compound & case & functional & remark & minimum H-Ta distance between adsorbate H and surface Ta [angstrom] \\
\hline
atomic H adsorbed on bare θ-TaN(0001), ending in Ta & coverage 1.12 per nm² & rev-vdW-DF2 & the surface is metastable, as it has a lower form & 2.00 \\